Simulation summary

Calculations on substitutional Al on the C site in 4H-SiC (4H polytype, hexagonal (h) C site, charge +3, 2 unpaired electrons, Al relaxed off the site, like an interstitial beside a vacancy) with hybrid DFT (HSE06) (remark: its small supercell probably lowers the symmetry; from a small supercell, whose images affect the defect strongly) yield an on-site force constant of Al (softest direction) of 13.1 eV/Å², an on-site force constant of Al (intermediate direction) of 22.0 eV/Å² and an on-site force constant of Al (stiffest direction) of 22.2 eV/Å².